HSE run on wurtzite GaN (P63mc), Sn–F defect pair (SnGa–FN) finished: total magnetisation (charge state +3) = 0 μ_B, total magnetisation (charge state +1) = 0 μ_B
HSE run on ferroelectric orthorhombic HfO2, F–Al defect pair (FO–AlHf) finished: total magnetisation (charge state +1) = 1 μ_B, total magnetisation (charge state 0) = 0 μ_B, total magnetisation (charge state -2) = 0 μ_B